Calculated properties

Calculations on a neutral Si-on-Ge antisite defect (3-fold site) in Pt3Pd3Ge2Si (#143) (periodic cell with 27 atoms) with HSE06 yield an average DOS within approximately ±0.4 eV of the Fermi level of 0.147 states/eV per atom.
Calculations on Co4Cu (I4/m) with MEAM (force field) yield a lowest optical phonon frequency at Γ (imaginary shown as negative) of 177.1 cm-1.
With HSE06+D3(BJ), we obtain for Sb at the Se position (site 1 of 6) in NbMo3Se6Te2 (#1) (on 1 of 12 sublattice sites) (remark: doubtful: the average over energy may be far from the value at the Fermi level itself, and can even change the other way) an average DOS within approximately ±0.4 eV of the Fermi level of 0.265 states/eV per atom.
Calculations on SrPt2CuGa (I-4m2) with HSE06 (remark: doubtful: it includes the strain energy of another functional's geometry) yield an E_form of -0.68 eV/atom.
With PBEsol, we obtain for BaSn3O4 (P-62c) a bulk modulus B of 41 GPa.
With r²SCAN, we obtain for the (100) surface of CaPd4Bi2 (P42/mnm) (8.0 Å film) an average distance from each atom to its closest neighbor of 2.709 angstrom, a film thickness t from the outermost nuclear positions of 7.994 angstrom and a shortest interatomic contact of 2.614 angstrom.
Calculations on a (10-11) slab of hexagonal ZrO (d_slab = 10.4 Å) with LDA yield an average DOS within approximately ±0.2 eV of the Fermi level of 0.287 states/eV per atom.
With r²SCAN, we obtain for a neutral Ir-on-Al antisite defect (5-fold site) in LaIr2Al3 (#63) (24-atom supercell, referenced to the pure elements) a defect formation enthalpy ΔH_f of 1.40 eV.
With PET-MAD-S 1.6 (machine-learned potential), we obtain for a (010) slab of MgZnSe2 (#26) (d_slab = 21.3 Å) a surface energy per unit area of 0.53 J/m2.
Calculations on a (101) slab of LaTaO4 (#88) (d_slab = 4.9 Å) with HSE06 yield a calculated minimum direct band gap of 5.713 eV.
With r²SCAN, we obtain for YScZnIn (#216) a volume per atom of 22.6 Å^3/atom.
Calculations on a (100) surface slab of YZnSn2 (approximately 9 Å thick, with Si on the outermost Sn sites) with HSE06 yield an average DOS within approximately ±0.2 eV of the Fermi level of 0.315 states/eV per atom.